DFT results

* c-BN, Cl atom occupying a N lattice site, q = +1, 1 unpaired spin: r2SCAN on-site force constant of Cl (softest direction) 23.8 eV/Å², on-site force constant of Cl (intermediate direction) 29.0 eV/Å², on-site force constant of Cl (stiffest direction) 29.0 eV/Å²
* B3 AlAs, Cl atom occupying an As lattice site, net charge +2 e: r2SCAN (remark: rough, as an atom is too loosely held to be harmonic) on-site force constant of Cl (softest direction) 1.6 eV/Å², on-site force constant of Cl (intermediate direction) 1.6 eV/Å², on-site force constant of Cl (stiffest direction) 1.8 eV/Å²
* C (Fd-3m), interstitial Cl, charge -1: r2SCAN on-site force constant of Cl (softest direction) 16.4 eV/Å², on-site force constant of Cl (intermediate direction) 51.0 eV/Å², on-site force constant of Cl (stiffest direction) 93.5 eV/Å²
* 3C-SiC (F-43m, No. 216), Cl atom occupying a C lattice site, net charge +3 e: HSE06 (remark: from a small supercell, whose images affect the defect strongly) on-site force constant of Cl (in any direction) 11.3 eV/Å²